DFT results

Task: estimate the PBE+SOC result for Ru8Nb4TaTi3 [P4mm, no. 99].
Answer: calculated E_gap 0.00 eV

Task: estimate the PBE+D3(BJ) result for TiTaSnSe6 [P3m1] (at 4 GPa).
Answer: calculated E_gap 0.00 eV

Q: What does PBE+D3 give for ordered ZnS0.5Se0.5 [P3m1, no. 156]?
A: The calculated E_gap is 1.54 eV.

Q: What does r2SCAN give for a 2D sheet of BiScSb2Te6 (+1.5% in-plane biaxial strain)?
A: The calculated E_gap is 1.02 eV.

Q: What does LDA give for ordered In0.5Ga0.5S0.5Se0.5 [P3m1, no. 156] (+3.6% (0001) biaxial strain, out-of-plane dimension fixed) (remark: doubtful: the gap is so narrow that the bands may be crossed or inverted)?
A: The calculated E_gap is 0.12 eV.

Q: What does r2SCAN give for a 2D sheet of In2Te3 (indium sesquitelluride) (at the lattice parameters of Sb2Te3)?
A: The calculated E_gap is 0.00 eV.

Q: What does PBE give for Ca3SeTe2 [P-6m2]?
A: The calculated E_gap is 1.67 eV.

Task: estimate the PW91 result for Be2Si [Fm-3m] (+1% biaxial strain in the (001) plane, other dimensions held).
Answer: calculated E_gap 0.00 eV